Zn2Hg3BeTe6 (Cm), substitutional Cl impurity at the Te site (next to 1 Hg and 3 Zn), 1 in every 18 substituted by PBEsol (remark: doubtful) => substitutional energy 0.00 eV
AlGaIn2Te4 (I-42m), substitutional Cd impurity at the In site, 1 in every 8 substituted by r2SCAN (remark: doubtful: the cell's symmetry or starting geometry may have kept it from a lower structure) => substitutional energy 0.73 eV
Ti4Pb3SrO12 (Amm2), substitutional Al impurity at the Pb site (site 1 of 3), 1 in every 6 substituted by HSE06 (remark: doubtful: it includes the strain energy of another functional's geometry) => substitutional energy -1.40 eV
Sn3As2Se6 (P-3), substitutional Sb impurity at the Sn site (6-fold site), 1 in every 9 substituted by r2SCAN+SOC (remark: doubtful: it includes the strain energy of another functional's geometry) => substitutional energy 1.21 eV
Al2Sr3As4 (C2/c), substitutional Ni impurity at the Al site, 1 in every 8 substituted by PET-OMat-S (machine-learned potential) => substitutional energy 1.89 eV
Ga3In3P2Sb4 (Cm), substitutional Al impurity at the In site (site 3 of 3), 1 in every 9 substituted by PBEsol => substitutional energy -0.44 eV
Ca2Mg3Ir (P63/mmc), La substituting for Ca, 1 in 12 by SG4 => substitutional energy -0.21 eV
β-silicon nitride, substitutional Rh impurity at the Si site, 1 in every 18 substituted by MACE-MPA-0 (machine-learned potential) => substitutional energy 7.96 eV
L12 SnPd3, substitutional Fe impurity at the Pd site, 1 in every 24 substituted by AM05 (remark: doubtful: it includes the strain energy of another functional's geometry) => substitutional energy 1.14 eV
Sc3RuCoGa4 (P3), Cd substituting for Ga (4-fold site), 1 in 12 by r2SCAN+rVV10 => substitutional energy 1.21 eV
Cu2GeSSe2 (Cm), P substituting for S, 1 in 6 by r2SCAN => substitutional energy 0.35 eV
Bi2Si3O9 (P6_3/m), substitutional S impurity at the O site (next to 2 Si), 1 in every 18 substituted by r2SCAN => substitutional energy 4.15 eV
Ge3Si (P3m1), As substituting for Si (site 1 of 4), 1 in 12 by LDA (remark: doubtful: it includes the strain energy of another functional's geometry) => substitutional energy 0.47 eV
wurtzite boron phosphide, substitutional Sb impurity at the P site, 1 in every 36 substituted by r2SCAN => substitutional energy 2.64 eV
Al2In2AsSb3 (Cm), substitutional P impurity at the As site (next to 3 Al and 1 In), 1 in every 6 substituted by r2SCAN => substitutional energy 0.18 eV
Fe2AgS3 (Cmce), Zn substituting for Ag, 1 in 4 by PBEsol => substitutional energy -0.63 eV